According to r2SCAN, Pd4Pt4Te [I4/mmm, No. 139] (remark: metallic, and in good metals electrons carry most of the heat) has a K/μ of 4.30, a compressional wave velocity of 4.12 km/s, a shear-wave speed cs of 1.73 km/s, a mean sound speed of 1.96 km/s, a T_Debye of 233 K and an amorphous limit of the lattice thermal conductivity of 0.67 W/(m K). According to r²SCAN+rVV10, Al2Si4O10(O2) [P-1, No. 2] has a K/μ of 1.40, a compressional wave velocity of 6.31 km/s, a shear-wave speed cs of 3.82 km/s, a mean sound speed of 4.22 km/s, a T_Debye of 550 K and an amorphous limit of the lattice thermal conductivity of 1.5 W/(m K). At the r2SCAN level, SrCa2Ag6 [P6/mmm, No. 191] (remark: metallic, and in good metals electrons carry most of the heat) shows a K/μ of 2.61, a compressional wave velocity of 3.35 km/s, a shear-wave speed cs of 1.68 km/s, a mean sound speed of 1.89 km/s, a T_Debye of 194 K and an amorphous limit of the lattice thermal conductivity of 0.44 W/(m K). At the r2SCAN level, Rb2GeB4O9 [P21, No. 4] shows a K/μ of 1.88, a compressional wave velocity of 4.56 km/s, a shear-wave speed cs of 2.54 km/s, a mean sound speed of 2.83 km/s, a T_Debye of 353 K and an amorphous limit of the lattice thermal conductivity of 0.94 W/(m K). At the r2SCAN level, ScNi4Pd [F-43m] (remark: metallic, and in good metals electrons carry most of the heat) shows a K/μ of 2.11, a compressional wave velocity of 5.87 km/s, a shear-wave speed cs of 3.16 km/s, a mean sound speed of 3.53 km/s, a T_Debye of 451 K and an amorphous limit of the lattice thermal conductivity of 1.3 W/(m K). At the r2SCAN level, Y3Pt2AgIn3 [P-62m, No. 189] (remark: metallic, and in good metals electrons carry most of the heat) shows a K/μ of 2.16, a compressional wave velocity of 4.14 km/s, a shear-wave speed cs of 2.21 km/s, a mean sound speed of 2.47 km/s, a T_Debye of 263 K and an amorphous limit of the lattice thermal conductivity of 0.61 W/(m K). At the r2SCAN level, Ir2Cu3Zn4 [C2/m, No. 12] (remark: metallic, and in good metals electrons carry most of the heat) shows a K/μ of 3.96, a compressional wave velocity of 4.42 km/s, a shear-wave speed cs of 1.92 km/s, a mean sound speed of 2.17 km/s, a T_Debye of 275 K and an amorphous limit of the lattice thermal conductivity of 0.83 W/(m K). At the r²SCAN+U level, ZnMnTi2O6 [R3, No. 146] shows a K/μ of 2.79, a compressional wave velocity of 7.44 km/s, a shear-wave speed cs of 3.66 km/s, a mean sound speed of 4.11 km/s, a T_Debye of 557 K and an amorphous limit of the lattice thermal conductivity of 1.7 W/(m K). According to r2SCAN, VRhIrGa [I-4m2] (remark: metallic, and in good metals electrons carry most of the heat) has a K/μ of 2.60, a compressional wave velocity of 5.44 km/s, a shear-wave speed cs of 2.74 km/s, a mean sound speed of 3.08 km/s, a T_Debye of 383 K and an amorphous limit of the lattice thermal conductivity of 1.1 W/(m K). According to r2SCAN, Mg6In2Al [P-62m, No. 189] (remark: metallic, and in good metals electrons carry most of the heat) has a K/μ of 2.31, a compressional wave velocity of 4.71 km/s, a shear-wave speed cs of 2.47 km/s, a mean sound speed of 2.76 km/s, a T_Debye of 294 K and an amorphous limit of the lattice thermal conductivity of 0.69 W/(m K). According to r2SCAN, CaLa6Mg [C2/m] (remark: metallic, and in good metals electrons carry most of the heat) has a K/μ of 1.53, a compressional wave velocity of 2.76 km/s, a shear-wave speed cs of 1.63 km/s, a mean sound speed of 1.81 km/s, a T_Debye of 162 K and an amorphous limit of the lattice thermal conductivity of 0.31 W/(m K). At the r2SCAN level, changoite (Na2Zn(SO4)2·4H2O) shows a K/μ of 1.80, a compressional wave velocity of 5.18 km/s, a shear-wave speed cs of 2.93 km/s, a mean sound speed of 3.26 km/s, a T_Debye of 453 K and an amorphous limit of the lattice thermal conductivity of 1.3 W/(m K). According to r2SCAN, SrPdSn2 [Cmcm, No. 63] (remark: metallic, and in good metals electrons carry most of the heat) has a K/μ of 2.39, a compressional wave velocity of 3.76 km/s, a shear-wave speed cs of 1.95 km/s, a mean sound speed of 2.18 km/s, a T_Debye of 218 K and an amorphous limit of the lattice thermal conductivity of 0.48 W/(m K). According to r2SCAN, HfPd6Bi [P4/mmm, No. 123] (remark: metallic, and in good metals electrons carry most of the heat) has a K/μ of 2.72, a compressional wave velocity of 4.29 km/s, a shear-wave speed cs of 2.13 km/s, a mean sound speed of 2.40 km/s, a T_Debye of 280 K and an amorphous limit of the lattice thermal conductivity of 0.73 W/(m K). At the r²SCAN+rVV10 level, Ba2PdBi6 [P-3m1, No. 164] (remark: metallic, and in good metals electrons carry most of the heat) shows a K/μ of 5.78, a compressional wave velocity of 2.49 km/s, a shear-wave speed cs of 0.93 km/s, a mean sound speed of 1.06 km/s, a T_Debye of 100 K and an amorphous limit of the lattice thermal conductivity of 0.24 W/(m K). At the r²SCAN+rVV10 level, ordered MgTe0.5Se0.5 [R3m, No. 160] shows a K/μ of 2.90, a compressional wave velocity of 4.21 km/s, a shear-wave speed cs of 2.05 km/s, a mean sound speed of 2.30 km/s, a T_Debye of 221 K and an amorphous limit of the lattice thermal conductivity of 0.48 W/(m K). According to r²SCAN+U, MgZnFe4O8 [R3m, No. 160] has a K/μ of 2.33, a compressional wave velocity of 7.65 km/s, a shear-wave speed cs of 4.00 km/s, a mean sound speed of 4.48 km/s, a T_Debye of 606 K and an amorphous limit of the lattice thermal conductivity of 1.8 W/(m K). At the r2SCAN level, BaCu2 [P6/mmm] (remark: metallic, and in good metals electrons carry most of the heat) shows a K/μ of 2.06, a compressional wave velocity of 3.45 km/s, a shear-wave speed cs of 1.87 km/s, a mean sound speed of 2.09 km/s, a T_Debye of 214 K and an amorphous limit of the lattice thermal conductivity of 0.47 W/(m K). At the r2SCAN level, Ag4HgGe2S7 [Cc, No. 9] shows a K/μ of 3.58, a compressional wave velocity of 3.67 km/s, a shear-wave speed cs of 1.66 km/s, a mean sound speed of 1.87 km/s, a T_Debye of 196 K and an amorphous limit of the lattice thermal conductivity of 0.48 W/(m K). According to r2SCAN, Li2NbO3 [C2/m] has a K/μ of 1.62, a compressional wave velocity of 6.85 km/s, a shear-wave speed cs of 3.98 km/s, a mean sound speed of 4.42 km/s, a T_Debye of 620 K and an amorphous limit of the lattice thermal conductivity of 1.8 W/(m K). According to r2SCAN, double perovskite Sr2ZnUO6 has a K/μ of 2.78, a compressional wave velocity of 5.22 km/s, a shear-wave speed cs of 2.57 km/s, a mean sound speed of 2.89 km/s, a T_Debye of 358 K and an amorphous limit of the lattice thermal conductivity of 1.0 W/(m K). At the r2SCAN level, VRh [P4/mmm, No. 123] (remark: metallic, and in good metals electrons carry most of the heat) shows a K/μ of 2.57, a compressional wave velocity of 6.36 km/s, a shear-wave speed cs of 3.22 km/s, a mean sound speed of 3.61 km/s, a T_Debye of 453 K and an amorphous limit of the lattice thermal conductivity of 1.3 W/(m K). At the r2SCAN level, SrMnSn [P4/nmm, No. 129] shows a K/μ of 1.40, a compressional wave velocity of 4.01 km/s, a shear-wave speed cs of 2.43 km/s, a mean sound speed of 2.68 km/s, a T_Debye of 263 K and an amorphous limit of the lattice thermal conductivity of 0.53 W/(m K). At the r2SCAN level, Y5Pd4Al [P4/mmm, No. 123] (remark: metallic, and in good metals electrons carry most of the heat) shows a K/μ of 2.55, a compressional wave velocity of 4.45 km/s, a shear-wave speed cs of 2.26 km/s, a mean sound speed of 2.53 km/s, a T_Debye of 269 K and an amorphous limit of the lattice thermal conductivity of 0.64 W/(m K). According to r2SCAN, FeCo7 [Cmmm, No. 65] (remark: metallic, and in good metals electrons carry most of the heat) has a K/μ of 2.27, a compressional wave velocity of 6.09 km/s, a shear-wave speed cs of 3.21 km/s, a mean sound speed of 3.59 km/s, a T_Debye of 481 K and an amorphous limit of the lattice thermal conductivity of 1.4 W/(m K). At the r2SCAN level, CsInF4·2H2O [C2/c, No. 15] shows a K/μ of 2.38, a compressional wave velocity of 3.27 km/s, a shear-wave speed cs of 1.70 km/s, a mean sound speed of 1.90 km/s, a T_Debye of 238 K and an amorphous limit of the lattice thermal conductivity of 0.66 W/(m K). At the r2SCAN level, ScMg3Ni4 [P4/mmm] (remark: metallic, and in good metals electrons carry most of the heat) shows a K/μ of 2.14, a compressional wave velocity of 5.56 km/s, a shear-wave speed cs of 2.98 km/s, a mean sound speed of 3.33 km/s, a T_Debye of 409 K and an amorphous limit of the lattice thermal conductivity of 1.1 W/(m K). At the r²SCAN+rVV10 level, C10H15CaNO9P2 [P-1, No. 2] shows a K/μ of 2.53, a compressional wave velocity of 5.04 km/s, a shear-wave speed cs of 2.56 km/s, a mean sound speed of 2.87 km/s, a T_Debye of 401 K and an amorphous limit of the lattice thermal conductivity of 1.2 W/(m K). According to r2SCAN, Ti3Ru4Al [I4/mmm, No. 139] (remark: metallic, and in good metals electrons carry most of the heat) has a K/μ of 1.99, a compressional wave velocity of 6.72 km/s, a shear-wave speed cs of 3.69 km/s, a mean sound speed of 4.11 km/s, a T_Debye of 507 K and an amorphous limit of the lattice thermal conductivity of 1.3 W/(m K). At the r2SCAN level, V2CoRh [P4/mmm, No. 123] (remark: metallic, and in good metals electrons carry most of the heat) shows a K/μ of 2.74, a compressional wave velocity of 6.16 km/s, a shear-wave speed cs of 3.05 km/s, a mean sound speed of 3.43 km/s, a T_Debye of 439 K and an amorphous limit of the lattice thermal conductivity of 1.3 W/(m K). According to r2SCAN, Zr6AuTe2 [P-62m, No. 189] (remark: metallic, and in good metals electrons carry most of the heat) has a K/μ of 2.28, a compressional wave velocity of 4.81 km/s, a shear-wave speed cs of 2.53 km/s, a mean sound speed of 2.83 km/s, a T_Debye of 300 K and an amorphous limit of the lattice thermal conductivity of 0.69 W/(m K). At the r2SCAN level, Ba3Pt4As4 [Immm, No. 71] (remark: metallic, and in good metals electrons carry most of the heat) shows a K/μ of 2.25, a compressional wave velocity of 3.73 km/s, a shear-wave speed cs of 1.97 km/s, a mean sound speed of 2.21 km/s, a T_Debye of 228 K and an amorphous limit of the lattice thermal conductivity of 0.51 W/(m K).